InGaZnO₄ (amorphous, low density, 5.53 g/cm³), O atom (bonded to 3 In; 2.01 Å from the defect) at interstitial H (charge -1; as a hydroxyl; nearest metals Zn at 2.4 Å, Zn at 2.6 Å, In at 2.8 Å, Zn at 3.2 Å and In at 3.3 Å)
functional: HSE06 on r2SCAN geometries
remark: such values missed their lab check; a learned potential made the glass; metals trap two of the electrons, and in HSE06 such forms are almost never as stable as charge +1
¹⁷O quadrupole coupling C_Q (eQV_zz/h): 4.78 MHz